Computed values

Calculations on ZrAuF6 (space group P-1) with HSE06+D3(BJ) yield a formation energy of -2.5 eV/atom.

Calculations on ScHfN (space group No. 156) with optB88-vdW yield a volume of 16 Å³/atom.

With r²SCAN, we obtain for VPt5 (space group No. 65) a lattice constant a of 3.863 Å, a lattice constant b of 11.80 Å, a lattice constant c of 3.929 Å, a density of 19.02 g/cm³ and a mean distance to the nearest neighbour of 2.711 Å.

Calculations on TaAsO5 (space group No. 129) (uniaxially strained by -3.6% along [110], zero transverse strain) with PBEsol (remark: without LO-TO splitting) yield a highest zone-center phonon frequency of 1029 cm-1.